Computed values

Crystal & Theory & Remark & Result \\
\hline
cubic rubidium hexachloroplatinate (111) covered by hexagonal Yb3Si5 (10-10) & r2SCAN+rVV10 & this method failed a lab check: work of separation & work of separation W$_{sep}$ 1.25 J/m² \\
F-43m SiC(110) on Fd-3m Ca2Ta2O7(110) & r2SCAN+rVV10 & - & work of separation W$_{sep}$ 1.29 J/m²; minimum interfacial distance 1.67 Å; interface dipole potential 1.46 eV \\
Si(110) (Fd-3m)/AlN(11-20) (P6$_3$mc) interface & r2SCAN+rVV10 & - & work of separation W$_{sep}$ 2.36 J/m²; minimum interfacial distance 1.80 Å; interface dipole potential 1.53 eV \\
GaTe(20-1) (C2/m) covered by Cu$_2$HgSiTe$_4$(001) (I-42m) & r2SCAN+rVV10 with HSE06 band edges & - & hole barrier from Cu$_2$HgSiTe$_4$ into GaTe 0.659 eV; electron barrier from GaTe into Cu$_2$HgSiTe$_4$ -0.298 eV \\